Crystal; Space group; System; Method; Remark; Result
MgO7Zn6; Cm, No. 8; (001) biaxial strain, ε = +0.5%; RPBE; -; hole effective mass (harmonic mean over directions) 0.595 m_e
AgCl2Na; P4/mmm, No. 123; -; DFT-PBE; doubtful; hole effective mass (harmonic mean over directions) 0.751 m_e
InPS4; I-4, No. 82; +3% strain along [100], no Poisson relaxation; DFT-PBE; -; "hole effective mass (harmonic mean over directions) 1.005 m_e; total energy per atom referenced to zero strain 1.882 meV/atom; uniaxial normal stress (compression negative) 0.835 GPa"
Al3BGa2N6; Cm, No. 8; -; DFT (r2SCAN); -; hole effective mass (harmonic mean over directions) 0.700 m_e
B2CaO6Pt; R-3, No. 148; (10-10) biaxial strain, ε = +0.5%; SCAN; doubtful; hole effective mass (harmonic mean over directions) 2.159 m_e
Mo4Se7Te; Cm, No. 8; +1% uniaxial strain parallel to [001]; rev-vdW-DF2; -; "hole effective mass (harmonic mean over directions) 1.071 m_e; total energy per atom referenced to zero strain 0.945 meV/atom; uniaxial normal stress (compression negative) 1.522 GPa"
α-N4Si3; -; under biaxial strain of -1.5% in the (11-20) plane, other dimensions fixed; DFT-PBEsol; doubtful; hole effective mass (harmonic mean over directions) 1.317 m_e
LiH2OCl; Cmcm; +1.5% biaxial strain in the (100) plane; DFT (r2SCAN); doubtful; hole effective mass (harmonic mean over directions) 1.745 m_e
TaNbN2; C2; -; revTPSS; -; hole effective mass (harmonic mean over directions) 0.171 m_e
Ba2ZrTiO6; Pmm2; -0.5% biaxial strain in the (010) plane; vdW-DF-cx; doubtful; hole effective mass (harmonic mean over directions) 1.253 m_e
Ba2O6SnZr; P4/mmm, No. 123; (001) biaxial strain, ε = -2.4%; DFT (LDA); doubtful; hole effective mass (harmonic mean over directions) 1.361 m_e
GeO4Zr; Pmmm, No. 47; -; DFT-PBE; -; "hole effective mass (harmonic mean over directions) 2.131 m_e; G_Hill 93.18 GPa; polycrystalline Young's modulus (Hill) 239.9 GPa; ν_VRH 0.287; longitudinal sound speed in the polycrystalline material 7.583 km/s"